First-principles data

missing nitrogen atom with 2 added hydrogen atoms near the interface of Si3N4 with the polar faces of GaN, 6.0 Å into the GaN from interface 2, the N face, (000-1), of GaN against Si3N4 by HSE06 (remark: one site in one model; a metastable level; its depth differs with its charge; this method missed its lab check) => transition level above valence band of GaN (+3/+2) 2.33 eV, transition level above valence band of GaN (+2/+1) 1.30 eV